Calculated properties

compound  symmetry  case  method  remark  result
TiNi3Si3Ge  Pm  on the lattice of TiPt3Si3Ge  GGA-PBE  -  average distance from each atom to its closest neighbor 2.431 Å; mean first-shell distance ⟨R⟩ for the Ni site 2.625 Å
La₄As₃  I-43d, no. 220  using the La₄Sb₃ cell parameters  GGA-PBEsol  -  average distance from each atom to its closest neighbor 3.104 Å; average As-site bond length (8 nearest neighbors) 3.323 Å
TlI  Fm-3m  +1% biaxial strain in the (001) plane, other dimensions held  GGA-PBE  -  average distance from each atom to its closest neighbor 3.563 Å; min. Tl–1NN distance 3.563 Å; longest Tl–neighbour distance in the first coordination sphere 3.599 Å
TeMoO₆  -  freestanding sheet  GGA-PBE  -  average distance from each atom to its closest neighbor 1.830 Å; thickness t measured between outermost atomic centres 6.563 Å; unit-cell edge length a 3.747 Å; lattice parameter b 3.839 Å; average Te-site bond length (5 nearest neighbors) 1.951 Å
BiSbS₃  -  freestanding sheet, +0.75% in-plane uniaxial strain perpendicular to the shortest lattice vector  GGA-PBEsol  -  average distance from each atom to its closest neighbor 2.725 Å; thickness t measured between outermost atomic centres 6.515 Å; min. Bi–1NN distance 2.712 Å; longest Bi–neighbour distance in the first coordination sphere 2.950 Å; resulting in-plane strain in the transverse direction -0.201 %
NiSi₂  Fm-3m, no. 225  (111) biaxial strain, ε_∥ = +2%, ε_⊥ = 0  GGA-PBE  -  average distance from each atom to its closest neighbor 2.373 Å; min. Ni–1NN distance 2.373 Å; longest Ni–neighbour distance in the first coordination sphere 2.394 Å
CoNiAl2  Pmn21  on the lattice of CoNiSi2  GGA-PBEsol  -  average distance from each atom to its closest neighbor 2.301 Å; average Al-site bond length (8 nearest neighbors) 2.391 Å
LaScIn₆  P4/mmm, no. 123  (001) biaxial strain, ε_∥ = +3.6%, ε_⊥ = 0  GGA-PBEsol  -  average distance from each atom to its closest neighbor 3.248 Å; min. In–1NN distance 3.208 Å; longest In–neighbour distance in the first coordination sphere 3.388 Å
alpha-NaFeO2-type LiNiO₂  -  using the LiMoO₂ cell parameters  GGA-PBEsol  -  average distance from each atom to its closest neighbor 2.019 Å; average Ni-site bond length (6 nearest neighbors) 1.952 Å
In₂Ga₂AlSb₅  R3m, no. 160  (0001) biaxial strain, ε_∥ = +1.5%, ε_⊥ = 0  GGA-PBE  -  average distance from each atom to its closest neighbor 2.759 Å; min. Ga–1NN distance 2.706 Å; longest Ga–neighbour distance in the first coordination sphere 2.776 Å
cubic perovskite CdHfO₃  -  -  r²SCAN  doubtful  average distance from each atom to its closest neighbor 2.197 Å; average Hf-site bond length (6 nearest neighbors) 2.029 Å
Ti₃CoPd₂Ge₃  Amm2, no. 38  uniaxial ε_[100] = +1%, ε_⊥ = 0  GGA-PBE  -  average distance from each atom to its closest neighbor 2.501 Å; min. Pd–1NN distance 2.504 Å; longest Pd–neighbour distance in the first coordination sphere 3.118 Å
anatase TiO2  I41/amd  +3% biaxial strain in the (100) plane, other dimensions held  r²SCAN  -  average distance from each atom to its closest neighbor 1.957 Å; min. Ti–1NN distance 1.948 Å; longest Ti–neighbour distance in the first coordination sphere 2.053 Å
WNb3  P4/mmm  +1.6% biaxial strain in the (100) plane, other dimensions held  GGA-PBEsol  -  average distance from each atom to its closest neighbor 2.817 Å; min. W–1NN distance 2.817 Å; longest W–neighbour distance in the first coordination sphere 2.847 Å
Ga₇PAs₆  R3m, no. 160  (0001) biaxial strain, ε_∥ = -3.6%, ε_⊥ = 0  GGA-PBE  -  average distance from each atom to its closest neighbor 2.403 Å; min. Ga–1NN distance 2.358 Å; longest Ga–neighbour distance in the first coordination sphere 2.456 Å
Hf₂Ti₂C₃N  R-3m, no. 166  uniaxial ε_[0001] = +3%, ε_⊥ = 0  GGA-PBE  -  average distance from each atom to its closest neighbor 2.242 Å; min. Hf–1NN distance 2.241 Å; longest Hf–neighbour distance in the first coordination sphere 2.331 Å
CoNiO₂  R-3m, no. 166  (11-20) biaxial strain, ε_∥ = +2.4%, ε_⊥ = 0  GGA-PBE  -  average distance from each atom to its closest neighbor 2.124 Å; min. Co–1NN distance 2.139 Å; longest Co–neighbour distance in the first coordination sphere 2.178 Å
AlTaO₄  Cmc2₁, no. 36  uniaxial ε_[001] = +3%, ε_⊥ = 0  GGA-PBE  -  average distance from each atom to its closest neighbor 1.855 Å; min. O–1NN distance 1.796 Å; longest O–neighbour distance in the first coordination sphere 2.019 Å
Ti₂CSn MAX phase  P6₃/mmc, no. 194  shear strain of +2.25% between the [11-20] and [1-100] directions  r²SCAN  -  average distance from each atom to its closest neighbor 2.333 Å; min. Ti–1NN distance 2.128 Å; longest Ti–neighbour distance in the first coordination sphere 2.157 Å
Hg₃Bi₂S₂Cl₈  C2/m, no. 12  (001) biaxial strain, ε_∥ = -3%, ε_⊥ = 0  r2SCAN+D3(BJ)  -  average distance from each atom to its closest neighbor 2.576 Å; min. Bi–1NN distance 2.613 Å; longest Bi–neighbour distance in the first coordination sphere 2.985 Å
Fe₃Co₂Ni₇  Pmm2, no. 25  (001) biaxial strain, ε_∥ = +3.6%, ε_⊥ = 0  GGA-PBEsol  -  average distance from each atom to its closest neighbor 2.495 Å; min. Fe–1NN distance 2.478 Å; longest Fe–neighbour distance in the first coordination sphere 2.553 Å
LaNiIn₂  Cmmm, no. 65  shear strain of +0.75% between the [001] and [100] directions  GGA-PBEsol  -  average distance from each atom to its closest neighbor 2.739 Å; min. In–1NN distance 2.502 Å; longest In–neighbour distance in the first coordination sphere 2.796 Å
double perovskite Ba₂NiWO₆  -  shear strain of +2.25% between the [110] and [001] directions  GGA-PBEsol  -  average distance from each atom to its closest neighbor 2.125 Å; min. Ba–1NN distance 2.815 Å; longest Ba–neighbour distance in the first coordination sphere 2.861 Å
PtNiGeSi  P21  -2.25% uniaxial strain along [100], other dimensions held  GGA-PBE  -  average distance from each atom to its closest neighbor 2.410 Å; min. Ni–1NN distance 2.394 Å; longest Ni–neighbour distance in the first coordination sphere 3.039 Å
MoS₂  -  freestanding sheet, using the TaS₂ cell parameters  GGA-PBEsol  -  average distance from each atom to its closest neighbor 2.431 Å; thickness t measured between outermost atomic centres 2.977 Å; average Mo-site bond length (6 nearest neighbors) 2.431 Å
Ag₂Na₂Cl₃Br  Pmm2, no. 25  (001) biaxial strain, ε_∥ = +2.4%, ε_⊥ = 0  GGA-PBE  -  average distance from each atom to its closest neighbor 2.834 Å; min. Na–1NN distance 2.813 Å; longest Na–neighbour distance in the first coordination sphere 3.052 Å
In₃Ga₂Al₂As₇  R3m, no. 160  (0001) biaxial strain, ε_∥ = +1%, ε_⊥ = 0  GGA-PBEsol  -  average distance from each atom to its closest neighbor 2.510 Å; min. Ga–1NN distance 2.457 Å; longest Ga–neighbour distance in the first coordination sphere 2.530 Å
InGaAlP₃  P3m1, no. 156  (0001) biaxial strain, ε_∥ = -3%, ε_⊥ = 0  GGA-PBE  -  average distance from each atom to its closest neighbor 2.376 Å; min. Al–1NN distance 2.339 Å; longest Al–neighbour distance in the first coordination sphere 2.367 Å
Mg₂Ag₃In₃  P-6m2, no. 187  (0001) biaxial strain, ε_∥ = +2.4%, ε_⊥ = 0  GGA-PBE  -  average distance from each atom to its closest neighbor 3.014 Å; min. Mg–1NN distance 2.974 Å; longest Mg–neighbour distance in the first coordination sphere 3.255 Å
Ru₃Rh₂Al₅  P4/mmm, no. 123  (100) biaxial strain, ε_∥ = +2%, ε_⊥ = 0  GGA-PBEsol  -  average distance from each atom to its closest neighbor 2.599 Å; min. Rh–1NN distance 2.631 Å; longest Rh–neighbour distance in the first coordination sphere 2.631 Å
Ti₂InC  P6₃/mmc, no. 194  (11-20) biaxial strain, ε_∥ = +1.5%, ε_⊥ = 0  GGA-PBEsol  -  average distance from each atom to its closest neighbor 2.348 Å; min. C–1NN distance 2.115 Å; longest C–neighbour distance in the first coordination sphere 2.130 Å
Ga2AlBAs4  P3m1  -4.5% uniaxial strain along [1-100], other dimensions held  GGA-PBEsol  -  average distance from each atom to its closest neighbor 2.267 Å; min. Ga–1NN distance 2.352 Å; longest Ga–neighbour distance in the first coordination sphere 2.430 Å